B6PAs3Sb2 in P3m1, trigonal by r²SCAN -> electron effective mass m* 0.33 m_e